## silicon, manganese on a lattice site, defect charge +1, spin magnetic moment 2 μ$_{B}$
DFT (r2SCAN) results
displacement of Mn from the lattice site: 0.03 Å

## unfunctionalized NiAl(110), ordered monolayer of the phosphonic acid C4H11O3P (R-PO(OH)2 → RPO3H* + ½ H2, R = butyl), molecules packed at 4.33 per nm², 1 to a cell
rev-vdW-DF2 results
number of gauche bonds in the tails: 0 per cell
mean number of bonds to the surface: 2 per molecule
mean bond length from the molecule's O to the surface's Al: 1.90 Å

## ordered Ga$_{0.5}$Al$_{0.5}$Sb (P-4m2, no. 115), substitutional oxygen impurity at the antimony site, ordered alloy
DD-RSH-CAM results
distance from the O atom to its nearest neighbour, Al (charge +1): 1.73 Å
displacement of the O atom from the lattice site (charge +1): 0.95 Å
distance from the O atom to its nearest neighbour, Al (charge -1): 1.72 Å
displacement of the O atom from the lattice site (charge -1): 1.26 Å

## SiO2 on the polar faces of 4H-SiC, C atom (bonded to 1 H at 1.08 Å and 3 Si at 1.85 to 1.86 Å; bonded to the added H; 3.9 Å into the 4H-SiC from the interface at the Si face (0001) of 4H-SiC) at a Si vacancy with added 3 H (charge -1; 3.4 Å into the 4H-SiC from the interface at the Si face (0001) of 4H-SiC) in a stack
PBEsol ΔSCF on HSE06 geometries results
remark: atoms' shifts narrowly missed their lab check; one small model of the interface
core-level C 1s binding-energy shift (relative to the same atom without the defect): -0.48 eV
initial-state part of the C 1s shift (relative to the same atom without the defect): -0.75 eV
final-state (screening) part of the C 1s shift (relative to the same atom without the defect): 0.27 eV

## gallium nitride, substitutional rhodium impurity at the gallium site, charge -1, spin 3/2, about C3v symmetry, nucleus: N with 3 Ga at 1.90 Å and 1 Rh at 2.13 Å, 2.13 Å from the atom with the most spin, mean of 4 alike
hybrid DFT (HSE06) results
net p spin on the atom (in its PAW sphere): 0.092 electrons

## reaction H2* → 2 H* on Si-terminated MnP-type RhSi(011) (axes b < a < c) precovered with 12.6 Si per nm², cell cross-section 1.58 nm^2
r2SCAN+rVV10//rev-vdW-DF2 results
remark: the same calculation in rev-vdW-DF2 missed its lab check on clean surfaces' barriers; the search may have missed a lower arrangement of the layer
activation barrier from the adsorbed reactant: 0.63 eV
reverse activation barrier from the separately adsorbed products: 1.51 eV
energy of the transition state relative to the gas-phase reactant: 0.56 eV
energy of the transition state less that on the clean surface, both relative to the gas: 0.47 eV

## TS1 for Al–N cleavage by H$_{3}$PO$_{4}$ in the AlN cluster model Al(OH)$_{2}$(H$_{2}$O)-NH$_{2}$ in aqueous solution, 3 further explicit waters, etchant at 1 mol/L, a path on which the metal first binds the new group; at this point: Al-O forms
ωB97M-V/SMD//B3LYP-D4 results
Al-N Wiberg bond order (bond to the leaving group): 0.42
intrinsic atomic orbital charge on the central Al: 1.56 e
intrinsic atomic orbital charge on the leaving N: -0.82 e
Al-O Wiberg bond order (forming bond): 0.12

## tungsten mononitride (Pm-3m, no. 221), substitutional zirconium impurity at the tungsten site, chemical potentials bounded by the elemental phases or spontaneous vacancy formation, competing compounds not considered
PBEsol on r2SCAN geometries results
remark: not checked against measurements
solution energy (W-rich, Zr from bulk Zr): -0.71 eV
solution energy (N-rich, Zr from bulk Zr): -1.80 eV

## low-cristobalite SiO$_{2}$(101) carrying 4.9 single (Q³) SiOH groups per 100 Å², reaction O-B(OEt)2* + H2O → O-B(OH)(OEt)* + EtOH (co-reactant's ligand exchange; following O-H* + B(OEt)3 → O-B(OEt)2* + EtOH; the grafted B is bonded to one O of the surface), slab area 1.63 nm² per cell
HSE06-D3(BJ)//r2SCAN+rVV10 with a CCSD(T) cluster correction results
remark: not checked against measurements
adsorption energy before reaction (negative if bound): -0.71 eV
reaction energy (from the separated reactants to the separated products): 0.33 eV
reaction energy (from the separated reactants to the adsorbed products, before desorption): -0.54 eV
desorption energy of the gaseous product: 0.86 eV

## bare SrO-terminated tetragonal SrTiO$_{3}$(001) after adsorption of 14.9 HCl per nm², removal of one surface atom as H2O(g), 1.21 nm^2 surface supercell
r2SCAN+rVV10 results
remark: not checked against measurements; a lower structure may exist; a rebuilt layer, which a real surface needn't reach; an upper bound
removal energy (at the easiest site found, with any ligands taken from the surface): 0.94 eV

## Os-Al compound OsAl (Pm-3m, no. 221), V_Al–Br complex, Br with 8 Os and 6 Al neighbors, including Al vacancy formation, chemical potentials from gaseous Br$_{2}$ for Br and the pure element for Al
DFT (r2SCAN) results
remark: not checked against measurements
solution energy (without zero-point energy): 5.62 eV
solution energy (with zero-point energy): 5.63 eV

## rutile TiO$_{2}$(110), clean surface, reaction N2H4 → NHNH2* + H* (dissociative adsorption), periodic surface cell, 1.15 nm²
RPBE//r2SCAN+rVV10 results
remark: not checked against measurements; sensitive to the slab's thickness
adsorption energy before reaction (negative if bound): -0.77 eV
reaction energy (from the separated reactants to the product): -0.18 eV

## cubic yttria, substitutional bismuth impurity at the yttrium site, charge -3, spin 1/2, on the Y site with 6 O at a mean 2.28 Å, about C1 symmetry, nucleus: O with 3 Y at 2.10 to 2.27 Å, 3.2 Å from the atom with the most spin
r2SCAN on HSE06 geometries results
remark: this charge is never the stable one; in a test radical the isotropic part was over 25% off the all-electron value
isotropic ¹⁷O hyperfine coupling a: -12.1 MHz
axial ¹⁷O hyperfine coupling b (A∥ = a + 2b): -4.49 MHz

## a-GaZnO (Ga:Zn = 1:5), O atom (bonded to 4 Zn; 2.29 Å from the defect) at an O vacancy holding one H (charge +1; as H on metal; the missing O was bonded to 1 Ga and 3 Zn; nearest metals Ga at 1.7 Å, Zn at 2.0 Å, Zn at 2.3 Å, Zn at 2.4 Å and Zn at 3.4 Å)
DFT (r2SCAN) results
remark: such values missed their lab check; a learned potential made the glass
quadrupole coupling C_Q of ¹⁷O: 2.56 MHz
field-gradient asymmetry η: 0.65

## co-substituted layered hexagonal Al$_{0.67}$Sc$_{0.33}$N (no buckling allowed) with Si at a cation fraction of 2.08% and C at an anion fraction of 2.08%, no applied stress, one SQS realization with cell contents Al$_{31}$Sc$_{16}$SiCN$_{47}$
HSE06 on r2SCAN+rVV10 geometries results
remark: this method missed its lab check
computed band gap (counting any defect levels): 2.52 eV

## HBr/SnO$_{2}$(110) (rutile, 1.6 molecules nm⁻² adsorbed on the clean surface), 1.29 nm^2 surface supercell
r2SCAN+rVV10 results
remark: sensitive to the slab's thickness
mean Bader charge (added H bonded to 1 O): 0.62 e
mean H-O bond length (added H bonded to 1 O): 0.973 Å

## aqueous complexation of the [Ru(C$_{2}$H$_{4}$NO$_{2}$)(H$_{2}$O)$_{4}$]⁺ cation by the C$_{2}$H$_{4}$NO$_{2}$⁻ anion to produce [Ru(C$_{2}$H$_{4}$NO$_{2}$)$_{2}$(H$_{2}$O)$_{2}$] + 2 H$_{2}$O, ligand, in any protonation state: glycinate
ωB97M-V/C-PCM//B3LYP-D4 with no outer waters results
remark: the same calculation in ωB97M-V/SMD missed its lab check
log10 of the binding constant at 25 °C: 19.1

## non-crystalline In–Ga–Zn oxide with [In]:[Ga]:[Zn] = 2:1:1, Ga atom (bonded to 4 O; to 5 O without the defect; 2.50 Å from the defect) at an O vacancy (charge +2; the missing O was bonded to 2 In and 1 Ga; nearest metals In at 2.0 Å, In at 2.3 Å, Ga at 2.5 Å, In at 3.1 Å and In at 3.4 Å)
LAK on r2SCAN geometries results
remark: such values missed their lab check; a learned potential made the glass; includes a lasting rearrangement of the glass
quadrupole coupling C_Q of ⁷¹Ga: -16.2 MHz

## CdS (F-43m), in tension along [100], other stresses relaxed
DFT-PBEsol results
remark: the same calculation in r2SCAN missed its lab check; in r2SCAN an instability sets in before the peak
ideal tensile strength (first peak of the true stress): 22.6 GPa

## corundum (aluminum oxide), lanthanum–vacancy complex (La$_{\mathrm{Al}}$–V$_{\mathrm{O}}$), μ$_{tot}$(q = 0) = 0 μB, μ$_{tot}$(q = -1) = 1 μB
hybrid DFT (HSE06) results
remark: such energies were too low in their lab check
vertical photoionization energy (electron release from charge -1): 2.41 eV
vertical emission energy if radiative (hole capture at charge -1): 5.71 eV

## hafnon (hafnium silicate), fluorine–nitrogen complex (F$_{\mathrm{O}}$–N$_{\mathrm{O}}$), most stable geometry for each charge state
hybrid DFT (HSE06) results
remark: the pair may not be bound; not checked against measurements
lowest principal value of the elastic dipole (positive if it expands the crystal) (charge +2, Fermi level at the valence band top): -0.4 eV
middle principal value of the elastic dipole (positive if it expands the crystal) (charge +2, Fermi level at the valence band top): 6.5 eV
highest principal value of the elastic dipole (positive if it expands the crystal) (charge +2, Fermi level at the valence band top): 13.0 eV

## (2×1)-reconstructed Ge(100) surface with each dimer atom capped by one H, surface Ge atom (bonded to 3 Ge, and to Ru of the adsorbate; 1.2 Å below the adsorbate-free surface's top heavy atom; one of 2 alike) beside reacted RuO4 (split into GeHO3Ru (with GeH from the slab, on Ge) and O (on Ge)), adsorbed at an areal density of 0.78/nm²
r2SCAN on r2SCAN+rVV10 geometries results
remark: other products may be lower
Bader charge of Ge (ground state): 0.14 e
Bader charge of Ge (with the core hole, counting its charge): -0.21 e
range of the initial-state Ge 3d5/2 shifts over the like atoms (highest less lowest): 0.06 eV

## otherwise uncovered GaP(110), reaction H2(g) + CH3* → H* + CH4(g) (exchange with a surface group; the molecule's H atom bonds to the surface group's C atom, and the rest of the molecule stays on the surface) at a surface Ga atom, H on an adjacent P atom, 1.25 nm² surface cell
HSE06-D3(BJ)//r2SCAN+rVV10 results
remark: not checked against measurements; a state may be no true minimum
adsorption energy before reaction (negative if bound): -0.13 eV

## solid Ga(C13H25N2)(Me)2 (C13H25N2 has SMILES CC(=CC(C)=NC(C)(C)C)[N-]C(C)(C)C), molecular crystal, space group Fdd2, 2 formula units per primitive cell, hypothetical packing copied from the Al analogue
rev-vdW-DF2 results
remark: this method missed its lab check on differences between like compounds; this functional's sublimation energies depend on the pseudopotentials
static sublimation energy (no vibrations): 115.0 kJ/mol
sublimation enthalpy at 298 K (estimated as the static energy minus 2RT): 110.0 kJ/mol
energy to separate the crystal into unrelaxed molecules: 117.1 kJ/mol
energy change of a free molecule on relaxing from its shape in the crystal: -2.1 kJ/mol

## Pt on Si's site with added H near the interface of HfO2/SiO2 on Si0.75Ge0.25(001) strained to Si, 3.1 Å into the Si0.75Ge0.25 from interface 1, the upper (001) face of Si0.75Ge0.25 against SiO2
hybrid DFT (HSE06) results
remark: one site in one model
net spin moment (charge state +1): 0.00 μB

## clean Ru(0001) surface, band of the N-C stretch of CH3 bonded to N (one mode per cell) at the reacting site after the step NMe2* → NMe* + CH3* (earlier: NMe2 is adsorbed alone), supercell cross-section 1.0 nm²
DFT-PBEsol results
remark: the product may have lower forms
mean length of the stretching bonds: 1.452 Å

## CaTiO$_{3}$ in the perovskite structure with 2 Na and 2 Nb substituting for Ca and Ti, respectively, per 8 f.u., single stress-free SQS cell, P1, axes a$_{pc}$ ≤ b$_{pc}$ ≤ c$_{pc}$
DFT (LDA) results
remark: not checked against measurements
lattice constant a: 3.784 Å
lattice constant b: 3.787 Å
lattice constant c: 3.798 Å
volume per formula unit: 54.42 Å³

## a-GaZnO (Ga:Zn = 1:2), O atom (bonded to 2 Ga and 2 Zn; 3.17 Å from the defect) at an O vacancy holding two H (charge 0; as two H on metals; the missing O was bonded to 2 Ga and 1 Zn; nearest metals Zn at 1.7 Å, Ga at 2.3 Å, Ga at 2.3 Å, Zn at 3.4 Å and Ga at 3.4 Å)
DFT (r2SCAN) results
remark: such values missed their lab check; a learned potential made the glass
quadrupole coupling C_Q of ¹⁷O: 1.97 MHz
field-gradient asymmetry η: 0.77

## non-crystalline Ga$_{2}$O$_{3}$, reaction Ga-O + HF → Ga-F + H-O of one molecule with one Ga-O bond, representative scissile bond of 1.84 Å, attacked Ga center 5-fold coordinated by O, departing O 3-fold by Ga, angled 99° and 129° from that bond
PBE0-D3(BJ) on r2SCAN+rVV10 geometries results
remark: a learned potential made the glass
computed gap of the cell at Γ (before the molecule comes): 4.38 eV
computed gap of the cell at Γ (with the molecule beside it, before it reacts): 4.38 eV

## ordered Ga$_{0.875}$Al$_{0.125}$As (F-43m, no. 216), manganese interstitial, ordered alloy
hybrid DFT (HSE06) results
distance from the Mn atom to its nearest neighbour, As (charge +2): 2.52 Å
distance from the Mn atom to its nearest neighbour, As (charge +1): 2.46 Å

## gaseous GaC12H33OSi3 in the saturated vapor over solid Ga2(C4H11OSi)2(CH2SiMe3)4 (C4H11OSi has SMILES C[Si](C)(C)C[O-], CH2SiMe3 has SMILES C[Si](C)(C)[CH2-]), P-1 molecular crystal with 2 formula units in the primitive unit cell
r2SCAN-D4//rev-vdW-DF2 results
remark: the same calculation in rev-vdW-DF2 missed its lab check on differences between like compounds; melting and decomposition are ignored; this method overstates metal-organics' vapor pressures, on average over tenfold
mole fraction (at the temperature where the vapor pressure is 1 Torr): 5.2e-05

## the first transition state in the aqueous cleavage of the Zr-O bond of Zr(OH)2F-OZr(OH)3 (a cluster model of ZrO2) by HF with H3O⁺, 3 further explicit waters, etchant at 1 mol/L, its parts already together, a path on which the metal first binds the new group; at this point: Zr-F forms
ωB97M-V/SMD//B3LYP-D4 results
Zr-O Wiberg bond order (bond to the leaving group): 1.01
Zr-F Wiberg bond order (forming bond): 0.17